Calculated properties

| crystal | system | functional | remark | harmonic wavenumber [cm-1] |
|---|---|---|---|---|
| α-cristobalite SiO2(101) with 4.9 single silanols per nm² | band of the O-H stretch of hydrogen-bonded OH bonded to Hf and Si (one mode per cell) at the reacting site before the step O-HfI3* + H2O → O-HfI2(OH)* + HI (earlier: HfI4 binds at O-H and loses I as HI), 1.6 nm² cell | GGA-PBEsol | such values missed their lab check in r2SCAN+rVV10 | 3183 |